α-WO3 (P4/nmm) by DFT-PBE (remark: doubtful) => shortest W–X distance (X any atom) 1.769 angstrom